| Crystal | Space group | Case | Functional | Remark | Result |
|---|---|---|---|---|---|
| amorphous Al2O3 with 7.2 OH per 100 Å² of surface | - | reaction O-H* + Hf(NMe2)4 → O-Hf(NMe2)3* + HNMe2 (Hf(NMe2)4 = tetrakis(dimethylamido)hafnium) at a full inhibitor layer of ethanol (bound by EtOH + OH* → C2H5O* + H2O; 5.4 per nm²), less one molecule per cell,, at a gas pressure of 10 Pa, in a 1.11 nm² simulation cell | transition-state theory on HSE06-D3(BJ)//r2SCAN+rVV10 | not checked against measurements; from a constrained structure, not a true saddle; one patch of a glass that a learned potential made; the slab has a lower form; with estimated vibrations | log10 of the site-normalised net rate (s⁻¹) at 150 °C, parallel reactions not considered -14.2; log10 of the site-normalised net rate (s⁻¹) at 250 °C, parallel reactions not considered -12.5; log10 of the site-normalised net rate (s⁻¹) at 350 °C, parallel reactions not considered -11.4 |
| amorphous InGaZnO4 with 6.9 OH per nm² | - | intact adsorbed GaEt3, coverage 0.86 per nm² | r2SCAN on r2SCAN+rVV10 geometries | one small patch, and a learned potential made the glass; the surface is metastable, as it has a lower form | ΔVL on adsorption with respect to the adsorbate-free substrate 0.25 eV |
| free-standing (011) slab of monoclinic (P21/c) Hf0.5Zr0.5O2 with 6 cation layers | - | alternately stacked hafnium and zirconium planes, uncoated | one-shot HSE06 on r2SCAN+rVV10 orbitals and geometries | this method missed its lab check; the k-mesh can miss a band edge | ionization energy from the bulk VBM averaged over both surfaces 7.04 eV |
| TiO2 in the rutile structure with Al on 2 of the Ti sites and 1 O site left vacant in 8 formula units | - | coherent epitaxial (101) film on RuO2, most stable of the arrangements tested, P1 structure, in the ideal rutile frame | PBEsol on r2SCAN+rVV10 geometries | this method missed its lab check | electronic dielectric constant along a 5.67; electronic dielectric constant ε∞ along b 5.56; high-frequency dielectric constant along c 6.53 |
| amorphous GaZnO_x (Ga/Zn = 1/2) | - | O atom (bonded to 1 Ga and 3 Zn; 3.25 Å from the defect) at interstitial H (charge -1; as a hydroxyl; nearest metals Ga at 2.4 Å, Zn at 2.5 Å, Zn at 2.5 Å, Zn at 2.6 Å and Zn at 3.0 Å) | r2SCAN | not checked against measurements; a learned potential made the glass; it may ionize in a larger cell; metals trap two of the electrons, and in HSE06 such forms are almost never as stable as charge +1; without the cell's charged background, about 0.2 eV higher per unit of positive charge; with the core hole its sign may differ | O 1s BE shift (initial state only) vs. mean O BE of the defect-free film 0.27 eV; initial-state chemical shift of the O 1s XPS binding energy from the same atom's defect-free value -0.18 eV |
| amorphous SiO2 with 4.1 OH per 100 Å² of surface | - | reaction O-H* + Ru(EtCp)2 → O-Ru(EtCp)* + EtCpH (Ru(EtCp)2 = bis(ethylcyclopentadienyl)ruthenium) at a full inhibitor layer of HCOOH (bound by HCOOH + OH* → CHO2* + H2O; 4.1 per nm²), less one molecule per cell,, surface cell area 1.45 nm² | HSE06-D3(BJ)//r2SCAN+rVV10 | not checked against measurements; from a constrained structure, not a true saddle; one patch of a glass that a learned potential made; the slab has a lower form | saddle-point energy relative to the isolated reactants 2.29 eV; transition-state energy relative to the adsorbed state 3.20 eV |
| CoH(PF3)2* fragmentation step giving CoH(PF3)* + PF3* on a CoSi(100) slab with an Co/Si mixed termination | - | - | rev-vdW-DF2 | - | Co-P bond length in the transition state (breaking bond) 2.20 Å; magnitude of the imaginary vibrational wavenumber at the saddle point, slab kept rigid 45 1/cm; Bader charge on the adsorbate in the transition state (net) -0.66 e; change in forward activation energy on including zero-point energy -0.02 eV |
| the aqueous oxidation of the Si-H bond of Si-H on the dimer of a nine-atom cage cut from Si(100) and capped with H (a cluster model of silicon) by HO2⁻ | - | 3 further explicit waters, etchant at 1 mol/L, multistep oxidation | ωB97M-V/SMD//B3LYP-D4 | this method missed its lab check | electronic complexation energy (reactant complex minus separated reactants) -27.2 kJ mol⁻¹; electronic energy ΔE of the first TS (formation of the silicon-oxygen bond) with the isolated reactants as zero -29.4 kJ mol⁻¹; electronic energy of the intermediate (IM, adduct) relative to the separated-reactant asymptote -43.7 kJ mol⁻¹; Eel(product complex) − Eel(separated reactants) -464.6 kJ mol⁻¹ |
| gas-phase dipolar dissociation e⁻ + OsCl → Os⁺ + Cl⁻ + e⁻ | - | - | CCSD(T)//ωB97X-D3(BJ) | not checked against measurements; includes a large, rough spin-orbit shift | thermochemical onset at 0 K 8.20 eV |
| HCl precursor or reactant on an unpassivated monoclinic ZrO2(-111) surface | - | coverage 0.75 per nm², reacted: split into Cl (on Zr) and H (on O), 1 Cl-H bond opened | rev-vdW-DF2//r2SCAN+rVV10 | not checked against measurements | reaction energy for chemisorption from the gas, with reaction at the surface (negative = exothermic) -1.86 eV |
| an isolated pair of neutral Kr and Ru atoms | - | lowest electronic state found, relative to the separate atoms | scalar-relativistic PBE0 | not checked against measurements | E_int at R = 1.4 Å 33.03 eV; E_int at R = 1.5 Å 21.89 eV; E_int at R = 1.6 Å 14.56 eV; E_int at R = 1.8 Å 6.229 eV; E_int at R = 2 Å 2.743 eV; E_int at R = 2.2 Å 1.411 eV |
| La-doped wurtzite AlN with La on 33.3% of cation sites | - | zero stress, one Al32La16N48 special quasirandom structure (SQS) | r2SCAN | - | longitudinal sound velocity v33^D 7.07 km/s |
| amorphous GaZnO_x (Ga/Zn = 5/1) | - | Ga atom (bonded to 4 O; 3.91 Å from the defect) at interstitial H (charge +1; as a hydroxyl; nearest metals Ga at 2.4 Å, Ga at 2.6 Å, Ga at 2.6 Å, Ga at 2.8 Å and Ga at 3.4 Å) | r2SCAN | such values missed their lab check; a learned potential made the glass; includes a lasting rearrangement of the glass; the sign means little, as η is near 1 | C_Q(⁷¹Ga) -14.7 MHz; asymmetry parameter of the nuclear quadrupole interaction 0.93 |
| neon–platinum neutral-atom pair in isolation | - | ΔE = E_pair − ΣE_atom, lowest electronic state identified | scalar-relativistic LDA | not checked against measurements; lacks spin-orbit coupling, which matters here | E_int at R = 0.9 Å 135.4 eV; E_int at R = 1 Å 83.67 eV; E_int at R = 1.1 Å 51.17 eV; E_int at R = 1.2 Å 30.84 eV; E_int at R = 1.3 Å 18.32 eV; E_int at R = 1.4 Å 10.74 eV |
| vacancy-compensated Ba-doped Pca2₁ ZrO2, Ba on 3.12% of cation sites and vacancies on 1.56% of O sites | - | (111) film, +1% biaxial strain, one Zr31BaO63 SQS | r2SCAN+rVV10 | - | mass per unit volume 5.960 g/cc; effective IR-active phonon frequency 291 1/cm |
| TaN(111) (B1, Ta-terminated)/Ir(111) (A1) heterojunction | - | from bottom to top, interface supercell of 3:4 surface cells, strain no more than 0.5%, close-packed rows 30° off those of the crystal before | PBEsol | the same calculation in r2SCAN missed its lab check; an idealized interface | work of adhesion between TaN (bottom) and Ir (top) 6.25 J m⁻² |
| SrTiO3-based perovskite alloy with 1 Y on the Ti sublattice and 1 F on the O sublattice per 4 formula units | - | zero-stress geometry in P1, lowest-energy atomic arrangement found, axes chosen so that apc ≤ bpc ≤ cpc | PBEsol | the same calculation in r2SCAN+rVV10 missed its lab check; the cell is polar, so this may be a frozen ferroelectric's response; omits the quantum motion that keeps real SrTiO3 non-polar | soft TO mode frequency for E ∥ a 64 1/cm; soft phonon frequency for polarization along b 157 1/cm; c-axis soft-mode frequency 280 1/cm; proportion of the ionic dielectric response along a arising from the soft phonon 0.20; fraction of the b-axis ionic permittivity due to the soft mode 0.15; soft-mode dielectric strength normalised to the sum over all polar phonons (E ∥ c) 0.32 |
| vacancy-compensated Ca-doped Pca2₁ HfO2, Ca on 6.25% of cation sites and vacancies on 3.12% of O sites | - | fully relaxed, one Hf30Ca2O62 SQS, lowest unconstrained polarization switching pathway found for 32 f.u. | PBEsol | not checked against measurements | barrier height for polarization switching 28.0 meV per formula unit |
| ScF3(100) at its fivefold site | - | reaction Sc(CH3)3* → Sc vacancy + Sc(CH3)3(g) at a top Sc atom (originally bonded to 5 F), 1.62 nm² cell | RPBE//r2SCAN+rVV10 | not checked against measurements; the vacancy's form may be peculiar to r2SCAN+rVV10 | desorption energy of the volatile etch product 3.12 eV |
| the gas-phase reaction Mn(MeCp)(CO)3 + H2O → Mn(OH)(CO)3 + MeCpH | - | - | r2SCAN-D4//PBE0-D3(BJ) | not checked against measurements | reaction enthalpy ΔHr at T = 298 K 196.0 kJ mol⁻¹ |
| bond-breaking step HCOOH* → HCOO* + H* on carbon-precovered rhodium (111), 4.0 C nm⁻² | - | supercell area of 1.01 nm² | r2SCAN+rVV10//rev-vdW-DF2 | the same calculation in rev-vdW-DF2 missed its lab check on clean surfaces' barriers; any barrier to entering the layer is left out; the slab's lower magnetic state isn't used | apparent activation energy relative to the gas-phase reactant -0.30 eV |
| HfO2/SiO2 bilayer on (110) silicon | - | Si atom (bonded to 4 O at 1.61 to 1.64 Å; 1.0 Å into the amorphous SiO2 from the SiO2/HfO2 interface nearest the channel's lower face) in a stack | HSE06 | one small model of the interface | Si IAO charge (ground state) 1.80 e |
| non-crystalline SiOₓ of composition x = 1.75 (Si40O70 cell) | - | one H2 molecule, at the TS, bottleneck of one cell, ring = 8 Si + 7 O, d(bottleneck center–nearest atom) = 2.19 Å in the unperturbed host, guest–host d_min = 2.22 Å for H···O | r2SCAN+rVV10 | the glass is a bond-switching model | total Bader charge of the molecule 0.00 e; guest molecule bond length 0.737 Å; largest single-atom displacement of the glass network 0.23 Å; E_strain (glass) 0.12 eV |
| Nb | Im-3m | dissolved Mo | PBEsol on r2SCAN geometries | the same calculation in r2SCAN missed its lab check on differences between solutes | equilibrium activation energy for diffusion by the vacancy mechanism, relative to its most stable site 4.01 eV |
| interstitially dissolved O at the (10-12) twin boundary in TaN of WC type | - | one segregated atom for every 0.69 nm² of boundary | PBEsol | not checked against measurements | Rice-Wang change in cleavage work per impurity atom (negative when embrittling), impurity left in place on cleavage -2.09 eV |
| β-Ga2O3 | - | pair made of a tin dopant on a gallium site and a nitrogen dopant on an oxygen site, charge 0, on the O site with 4 Ga at 1.87 to 2.07 Å and the Ga site with 6 O at 1.94 to 2.07 Å, atom: N with 3 Ga at 1.87 to 2.00 Å and 1 Sn at 2.06 Å, part of the defect | r2SCAN ΔSCF | such values missed their lab check | N 1s XPS chemical shift vs. N on the O site (q = -1) 0.75 eV; initial-state N 1s binding-energy shift with respect to the N_O defect with charge -1 0.79 eV; N 1s XPS shift due to final-state effects (referenced to nitrogen substituting for oxygen in the -1 charge state) -0.04 eV |
| hydroxylated monoclinic HfO2(-111), with 2.3 terminal OH and 2.3 bridging OH per nm² | - | Cl atom (bonded to Hf of the surface) of reacted HCl (split into Cl (on Hf) and H (on O)), coverage 0.76 per nm² | r2SCAN+rVV10 | other products may be lower | distance from adsorbate Cl to the bonded surface Hf atom 2.48 Å; height along the surface normal, measured from the adsorbate-free slab's topmost heavy atom 0.9 Å |
| fcc Ir(100) roughened by a two-layer-high mound of about one monolayer of its own atoms | - | A = 118 Å² per surface cell | r2SCAN | not checked against measurements | k∥-conserving fraction of electron reflection 0.18; fraction of electron reflection that is interband 0.48 |
| a-InGaZnO (In:Ga:Zn = 1:3:2) | - | O atom (bonded to 1 In and 2 Ga; 3.17 Å from the defect) at interstitial H (charge -1; as H on metal; nearest metals Zn at 1.7 Å, In at 1.8 Å, Ga at 2.8 Å, In at 3.2 Å and Zn at 3.2 Å) | HSE06 on r2SCAN geometries | such values missed their lab check; a learned potential made the glass; the structure isn't a minimum in HSE06; usually not the lowest form at this charge | ¹⁷O QCC (C_Q) 5.51 MHz |
| amorphous Ta2O5 with 4.7 OH per 100 Å² of surface | - | MoO2Cl2 adsorbed on a full inhibitor layer of (dimethylamino)trimethylsilane (bound by SiMe3(NMe2) + H* → SiC3H9* + C2H7N; 3.9 per nm²), surface cell area 1.27 nm² | transition-state theory on HSE06-D3(BJ)//r2SCAN+rVV10 | not checked against measurements; one patch of a glass that a learned potential made; the slab has a lower form; with estimated vibrations | log10 k_des (k_des in s⁻¹) for desorption of the intact molecule at 250 °C 12.5 |
| bare GaAs(110) | - | N atom (bonded to 2 C, and to Ga of the surface) of intact adsorbed pyridine, coverage 0.74 per nm² | r2SCAN+rVV10 | - | bond length d(N-C) 1.34 Å; distance from adsorbate N to the bonded surface Ga atom 2.09 Å; height along the surface normal, measured from the adsorbate-free slab's topmost heavy atom 1.4 Å |
| gas-phase reaction SiI(CH3)3 → SiI(CH3)2 + CH3 | - | - | CCSD(T)//PBE0-D3(BJ) | not checked against measurements | reaction enthalpy ΔrH at T = 298 K 378.9 kJ mol⁻¹ |